* pristine CoSi2(111) terminated by a complete Si–Co–Si triple layer, C atom (in CH3Zn; bonded to 3 H and Zn) of reacted ZnMe2 (split into CH3Zn (on Co) and CH3 (on Si)), coverage 0.91 × 10¹⁴ cm⁻²: r2SCAN ΔSCF on r2SCAN+rVV10 geometries (remark: its lab check passed, but had no case like this; other products may be lower) EB(C 1s) (EF = 0, calibrated to one experimental line) 282.88 eV